DFT results

Q: What does HSE06-D3(BJ) on r²SCAN+rVV10 geometries give for bilayer α-In2Se3 with oppositely polarized layers (tetrahedral sides outward) sliding from AbBcA BaCcB into AbBcA CbAaC registry (biaxially strained by -2%, stacking written from the bottom layer up, anion sites capitalized) (remark: not checked against measurements; a layer's own planes slip at some shifts, so it may keep its form only by symmetry)?
A: The change in the electrostatic potential step (top vacuum minus bottom vacuum) is -26.7 mV and the switchable P_2D (half the absolute change in vertical dipole per area) is 0.118 pC/m.